Simulation summary

CsLuZnS₃ [Cmcm, no. 63] by r2SCAN+rVV10 -> ΔE_f -1.8 eV atom⁻¹
Cd₂Zn₂TeSe₃ [C2, no. 5] by r2SCAN+rVV10 -> ΔE_f -0.7 eV atom⁻¹
Ag₂CuSbS₄ [I4̄2m, no. 121] by r2SCAN -> ΔE_f -0.2 eV atom⁻¹
Bi₇WSi₈O₂₈ [P1, no. 1] by r2SCAN -> ΔE_f -2.2 eV atom⁻¹
hafnium germanate [I4₁/amd, no. 141], without spin polarization by r2SCAN -> ΔE_f -2.8 eV atom⁻¹
EuGdCuO4 [I4mm] by r2SCAN+U+rVV10 -> ΔE_f -2.8 eV atom⁻¹
TlAgCd₂Se₄ [Cm, no. 8] by r2SCAN -> ΔE_f -0.5 eV atom⁻¹
YBi₇Ge₈Te₂₀ [P3m1, no. 156] by r2SCAN+D4 -> ΔE_f -0.2 eV atom⁻¹